First-principles data

Formula, Symmetry, Case, Method, Workfunction [eV]
PtSe, "P4_2/m, no. 84", "(110) slab, 11.9 Å film", DFT (PBEsol), 4.80
NiAuIn2, "P-3m1, no. 164", "(10-10) slab, 10.8 Å film", DFT (PBEsol), 4.03